First-principles data

Q: What does DFT-PBEsol give for ordered InP0.2As0.8 in R3m, rhombohedral (remark: doubtful)?
A: The elastic constant C44 is 23.49 GPa, the Poisson's ratio (Hill average) is 0.304, the Vickers hardness (empirical estimate) is 3.922 GPa, the longitudinal speed of sound in a polycrystal is 4.120 km/s, the transverse speed of sound in a polycrystal is 2.187 km/s and the elastic Debye temperature is 240.6 K.

Q: What does MACE-MPA-0+D3(BJ) (machine-learned potential) give for MnZnPCl in R3m, rhombohedral (remark: not the ground state)?
A: The elastic constant C44 is 8.41 GPa.

Task: estimate the Stillinger-Weber (force field) result for Cd4Hg2SeS5 in P3m1, trigonal.
Answer: elastic constant C44 30.10 GPa, highest zone-centre vibration of the computed cell 371.4 cm⁻¹, energy of mixing from Cd2HgS3 and Cd2HgSe3 in the P3m1 structure 1.927 meV/atom, Poisson's ratio (Hill average) 0.273, longitudinal speed of sound in a polycrystal 4.232 km/s and transverse speed of sound in a polycrystal 2.366 km/s

Q: What does PET-OMAD-S (machine-learned potential) give for TaMoN2 in P3m1, trigonal?
A: The elastic constant C44 is 229.3 GPa.

Task: estimate the SevenNet-l3i5 (machine-learned potential) result for SrHfNi2Bi2 in R3m, rhombohedral.
Answer: elastic constant C44 30.08 GPa

Task: estimate the EAM (force field) result for Fe2PtNi9 in P4/mmm, tetragonal.
Answer: elastic constant C44 116.5 GPa and Poisson's ratio (Hill average) 0.323

Q: What does PET-MAD-S 1.6 (machine-learned potential) give for Hf2Ti2CN3 in R-3m, rhombohedral?
A: The elastic constant C44 is 177.5 GPa, the Poisson's ratio (Hill average) is 0.230, the longitudinal speed of sound in a polycrystal is 6.532 km/s, the transverse speed of sound in a polycrystal is 3.868 km/s and the elastic Debye temperature is 576.5 K.

Q: What does MACE-MPA-0 (machine-learned potential) give for NaLiTa2O6 in R3?
A: The elastic constant C44 is 19.71 GPa, the highest zone-centre vibration of the computed cell is 791.8 cm⁻¹, the Poisson's ratio (Hill average) is 0.281, the longitudinal speed of sound in a polycrystal is 4.298 km/s, the transverse speed of sound in a polycrystal is 2.372 km/s and the elastic Debye temperature is 338.8 K.

Task: estimate the SevenNet-0 (machine-learned potential) result for AlBAsSb in R3m, rhombohedral (remark: doubtful: it relaxed to a cell whose proportions differ from the given one's by over 8%).
Answer: elastic constant C44 21.70 GPa, Poisson's ratio (Hill average) 0.386, Vickers hardness (empirical estimate) 2.634 GPa, longitudinal speed of sound in a polycrystal 4.404 km/s, transverse speed of sound in a polycrystal 1.901 km/s and elastic Debye temperature 234.9 K

Task: estimate the SevenNet-l3i5 (machine-learned potential) result for Ga5BiAl2O12 in R3, rhombohedral.
Answer: elastic constant C44 59.74 GPa, highest zone-centre vibration of the computed cell 696.5 cm⁻¹, Poisson's ratio (Hill average) 0.315, longitudinal speed of sound in a polycrystal 6.388 km/s, transverse speed of sound in a polycrystal 3.319 km/s and elastic Debye temperature 505.8 K

Task: estimate the PET-OMAD-S (machine-learned potential) result for SnGeSeTe in R3m.
Answer: elastic constant C44 33.26 GPa, Poisson's ratio (Hill average) 0.247, longitudinal speed of sound in a polycrystal 3.379 km/s, transverse speed of sound in a polycrystal 1.959 km/s and elastic Debye temperature 217.5 K

Q: What does Stillinger-Weber (force field) give for Cd2HgSe3 in P3m1?
A: The elastic constant C44 is 23.79 GPa, the Poisson's ratio (Hill average) is 0.286, the longitudinal speed of sound in a polycrystal is 3.659 km/s, the transverse speed of sound in a polycrystal is 2.005 km/s and the elastic Debye temperature is 219.6 K.

Task: estimate the PET-MAD-S 1.6 (machine-learned potential) result for Al4PBi2Sb in I-42m.
Answer: elastic constant C44 40.22 GPa, highest zone-centre vibration of the computed cell 371.2 cm⁻¹, Poisson's ratio (Hill average) 0.262, longitudinal speed of sound in a polycrystal 4.334 km/s, transverse speed of sound in a polycrystal 2.462 km/s and elastic Debye temperature 267.8 K

Task: estimate the DFT-PBEsol result for InAlO3 in R32, rhombohedral.
Answer: elastic constant C44 82.98 GPa, highest zone-centre vibration of the computed cell 667.9 cm⁻¹, Poisson's ratio (Hill average) 0.305, longitudinal speed of sound in a polycrystal 7.346 km/s, transverse speed of sound in a polycrystal 3.891 km/s and elastic Debye temperature 589.6 K

Q: What does PET-OMAD-S (machine-learned potential) give for ordered In0.8Al0.2P0.8As0.2 in R3m, rhombohedral?
A: The elastic constant C44 is 26.42 GPa, the Poisson's ratio (Hill average) is 0.296, the Vickers hardness (empirical estimate) is 4.587 GPa, the longitudinal speed of sound in a polycrystal is 4.793 km/s, the transverse speed of sound in a polycrystal is 2.578 km/s and the elastic Debye temperature is 293.5 K.

Q: What does SevenNet-0 (machine-learned potential) give for ordered In0.5GaAl0.5O3 in R3, rhombohedral?
A: The elastic constant C44 is 65.39 GPa, the highest zone-centre vibration of the computed cell is 645.0 cm⁻¹, the energy of mixing from Ga3AlO6 and In3AlO6 in the R3 structure is 21.29 meV/atom, the Poisson's ratio (Hill average) is 0.319, the longitudinal speed of sound in a polycrystal is 6.892 km/s and the transverse speed of sound in a polycrystal is 3.552 km/s.